RPBE on rescaled r2SCAN geometries run on Ir (Fm-3m), cleavage through a sheet of P on Ir sites in the (111) plane, 3.91 P per nm² or 1 per 4 primitive cells of the plane, neutral cell, cut between atomic planes 2.22 Å apart (remark: the same calculation in r2SCAN missed its lab check) finished: segregation energy per P atom from the bulk to the relaxed fracture surface (negative for an embrittler) = -1.28 eV, relative change in relaxed W_sep vs. the pure crystal = -18.9 %
PBEsol on rescaled r2SCAN geometries run on Si (Fd-3m), cleavage through a sheet of P on Si sites in the (111) plane, 7.8 P per nm² or 1 per primitive cell of the plane, neutral cell, cut between atomic planes 2.36 Å apart (remark: not checked against measurements) finished: segregation energy per P atom from the bulk to the relaxed fracture surface (negative for an embrittler) = -1.36 eV, relative change in relaxed W_sep vs. the pure crystal = -52.1 %, energy per unit cross-sectional area to cleave into two relaxed surfaces = 1.56 J/m^2